First-principles data

adsorbate-free Cu(111), surface Cu atom (bonded to 9 Cu, and to O of the adsorbate; level with the adsorbate-free surface's top heavy atom; one of 6 alike) beside reacted HO2 (split into OH (on Cu) and O (on Cu)), adsorbed at an areal density of 1.14/nm² by r2SCAN+rVV10 (remark: other products may be lower) -> minimum Cu–Cu bond length 2.45 angstrom, longest Cu–Cu bond length 2.70 angstrom, interatomic distance of the Cu-O bond (substrate to adsorbate) 1.99 angstrom